[MVS] cubic Pb2FeNbO6 (No. 225), uniaxial strain ∥ [110]: +2.4% (remark: not the ground state): net spin moment = 0.50 μB/atom
[HSE] rhombohedral MnAl2PbO6 (No. 146) (remark: not the ground state): net spin moment = 0.30 μB/atom
[sX-LDA] CaSc2FeO6 (R-3): net spin moment = 0.20 μB/atom
[r²SCAN] tetragonal Os4IrCoSi2 (No. 115), in the unit cell of Mo4IrCoSi2: net spin moment = 0.50 μB/atom
[GGA-PBEsol] V5ReFe4 (P4/mmm): net spin moment = 0.31 μB/atom
[GGA-PBEsol] tetragonal Ti2Fe2Rh2SiAl (No. 115), in the unit cell of Ti2Fe2Rh2GaAl: net spin moment = 0.12 μB/atom
[HSE] monoclinic Mn2Pd3Ag4Au2 (No. 12), AFM, alternating (001) planes: net spin moment = 0.00 μB/atom
[HSEsol] tetragonal UOS (No. 129): net spin moment = 0.67 μB/atom
[GGA-PBEsol] MnGa2Se4 (I-4), +0.5% uniaxial strain along [001]: net spin moment = 0.71 μB/atom
[MS-B86bl] tetragonal CaRuFeGe2 (No. 119): net spin moment = 0.47 μB/atom
[r2SCAN-L] trigonal RuAg2Cu3 (No. 156), +2.4% isotropic strain within the (0001) plane (remark: doubtful): net spin moment = 0.17 μB/atom
[HSE] Hf5Mn4Ru (P4/mmm) (remark: doubtful: it relaxed to a cell whose proportions differ from the given one's by over 8%): net spin moment = 0.80 μB/atom
[HSE06+D3(BJ)] tetragonal Ca3Fe2O5Br2 (No. 139), -4.5% (001) biaxial strain, out-of-plane dimension fixed (remark: doubtful: the k-mesh, or the interpolation on it, may be too coarse): net spin moment = 0.81 μB/atom
[r²SCAN] tetragonal Mn3GeTe4 (No. 121), in the unit cell of Cu3GeTe4: net spin moment = 1.64 μB/atom
[r²SCAN] tetragonal Sm2CrMoO8 (No. 119), uniaxial strain ∥ [001]: +3%: net spin moment = 1.00 μB/atom
[GGA-PBEsol] tetragonal LaCoPtSi2 (No. 129), ferromagnetically ordered: net spin moment = 0.09 μB/atom
[r²SCAN] Sc2CrNi9 (P4/mmm), +1.5% uniaxial strain along [001]: net spin moment = 0.08 μB/atom
[GGA-PBEsol] cubic TiFe4Ir (No. 216), all spins aligned parallel: net spin moment = 1.09 μB/atom
[DFT-LDA] tetragonal Mn7Pd9 (No. 139): net spin moment = 0.25 μB/atom
[DFT-LDA] rhombohedral Fe8Al3 (No. 166), ferromagnetically ordered: net spin moment = 1.44 μB/atom
[GGA-PBEsol] orthorhombic Co2Ir2NiAg (No. 38), all spins aligned parallel (remark: doubtful): net spin moment = 0.67 μB/atom
[r²SCAN] tetragonal FeNi3 (No. 123) (remark: not the ground state): net spin moment = 0.17 μB/atom; vs expt.: FeNi3 (Cu3Au type, Pm-3m): saturation moment per atom = 1.2 μB (0 K, ordered state)
[r²SCAN] tetragonal Mn4Co5 (No. 139), uniaxial strain ∥ [100]: +2.4%: net spin moment = 2.54 μB/atom
[GGA-PBEsol] Ni2SiO4 (Fd-3m), +3% biaxial strain in the (001) plane, other dimensions held: net spin moment = 0.57 μB/atom
[GGA-PBEsol] triclinic FeCo3Pd (No. 1), ordered Cm structure: net spin moment = 1.58 μB/atom
[PBEsol+SOC] trigonal Eu2O2Se (No. 164), uniaxial strain ∥ [11-20]: +4.5%: net spin moment = 2.39 μB/atom
[GGA-PBEsol] tetragonal Fe2Pd9Bi (No. 139), pressurized to 5 GPa (remark: not the ground state): net spin moment = 0.73 μB/atom
[PBEsol+SOC] NpNi2Ge2 (I4/mmm) (remark: not the ground state): net spin moment = 0.65 μB/atom
[HSE] cubic Hf2Co6C (No. 225), ferromagnetically ordered: net spin moment = 0.24 μB/atom
[r2SCAN+rVV10] tetragonal Ta2MnPd9 (No. 123): net spin moment = 0.42 μB/atom
[r2SCAN-L] MnNi6Ga (P-6m2): net spin moment = 0.77 μB/atom
[r²SCAN] cubic MnRh2Ga (No. 225), all spins aligned parallel: net spin moment = 1.09 μB/atom